Formula & Space group & Theory & E_f [eV/atom] \\
\hline
V2Te2O9 & Fdd2 & HSE06 hybrid DFT & -1.69 \\
K2SrP4O12 & I-4 & PBE0 & -2.51 \\